Computed values

Formula; System; Functional; Remark; Result
freestanding Hf₀.₅Zr₀.₅O₂ membrane with (1̄01) faces and 8 cation layers, derived from the monoclinic P21/c polymorph; hafnium and zirconium occupying alternate planes, 4 H₂O added to each face of the 35 Å² cell; r2SCAN+rVV10; not checked against measurements; "d_1,2 (cation layers numbered from the surface, mean of both surfaces) 2.025 Å; d_2,3 (cation layers numbered from the surface, mean of both surfaces) 1.992 Å; d_3,4 (cation layers numbered from the surface, mean of both surfaces) 1.983 Å; d_4,5 (cation layers numbered from the surface, mean of both surfaces) 1.984 Å"
a free-standing (100) film of 6 cation layers cut from rutile (P42/mnm) TiO2; 2×2 cell, with 3 × (O replaced by NH) on each face per 54 Å² cell; r2SCAN+rVV10; "not checked against measurements; sensitive to the arrangement of H"; "cation sublattice layer spacing L1–L2 (L1 at the face with the higher vacuum level E_vac) 2.196 Å; cation sublattice layer spacing L2–L3 (L1 at the face with the higher vacuum level E_vac) 2.319 Å; cation sublattice layer spacing L3–L4 (L1 at the face with the higher vacuum level E_vac) 2.286 Å; cation sublattice layer spacing L4–L5 (L1 at the face with the higher vacuum level E_vac) 2.321 Å; cation sublattice layer spacing L5–L6 (L1 at the face with the higher vacuum level E_vac) 2.195 Å"
substrate-free HfO₂ film with a thickness of 2 cation layers, cut parallel to the (010) plane of the polar Pca21 crystal; polarization axis c, lattice free to relax in plane, areas based on the as-cleaved geometry, adsorbate-free; r2SCAN+rVV10; "not checked against measurements; the film left that phase as it relaxed, and what it became depends on the search"; d_1,2 (cation layers numbered from the surface, mean of both surfaces) 2.092 Å
vacuum-separated ZrO₂ (001) slab containing 6 cation planes and constructed from the tetragonal structure (space group P42/nmc); hkl in the 3.6 × 3.6 × 5.2 Å cell setting, 1 HF/26 Å² adsorbed on each face; r2SCAN+rVV10; "not checked against measurements; the film left that phase as it relaxed, and what it became depends on the search"; "d_1,2 (cation layers numbered from the surface, mean of both surfaces) 2.642 Å; d_2,3 (cation layers numbered from the surface, mean of both surfaces) 2.639 Å; d_3,4 (cation layers numbered from the surface, mean of both surfaces) 2.637 Å"
free-standing wz-AlN(0001) (bulk space group P6_3mc, thickness of 6 cation layers); 2×2 in-plane cell, positive termination decorated with F⁻ and negative termination with H⁺, 3 of each per 33 Å²; r2SCAN+rVV10; not checked against measurements; "cation interlayer distance d_1,2, counted from the positive polar face 2.494 Å; cation interlayer distance d_2,3, counted from the positive polar face 2.497 Å; cation interlayer distance d_3,4, counted from the positive polar face 2.497 Å; cation interlayer distance d_4,5, counted from the positive polar face 2.496 Å; cation interlayer distance d_5,6, counted from the positive polar face 2.499 Å"